Simulation summary

Formula, Space group, Method, Real dielectric function ε1(633 nm), "Optical dielectric constant (imaginary part, 633 nm)"
ZrPd7Ga2, I4/mmm, DFT-r2SCAN, 4.8, 34
Ca4NiZn3, Pmm2, DFT-r2SCAN, -9.3, 10
monoclinic Y4SnTe2Se, "P2/m, no. 10", r²SCAN+rVV10, 4.5, 7.5
tetragonal BaPt2P2, "I4/mmm, no. 139", DFT-r2SCAN, -2.4, 13
tetragonal PtCu4Au4, "I4/mmm, no. 139", DFT-r2SCAN, -11, 14
tetragonal BaSnAs, "P4/nmm, no. 129", r²SCAN+rVV10, 2.6, 9.9
rhombohedral Sc4Rh2PtAu, "R-3m, no. 166", DFT-r2SCAN, -6.2, 7.9
monoclinic SrAgAl, "P2_1/c, no. 14", DFT-r2SCAN, -9.8, 13